According to r²SCAN+rVV10, Zn2Sn2As3P (C2) has a u_rms(As) along a at 298 K of 0.093 Å, a b-axis RMS displacement of As at 298 K of 0.093 Å, an rms vibrational amplitude of arsenic in the c direction at 298 K of 0.093 Å, a u_rms(P) along a at 298 K of 0.091 Å, a b-axis RMS displacement of P at 298 K of 0.092 Å and an rms vibrational amplitude of phosphorus in the c direction at 298 K of 0.093 Å.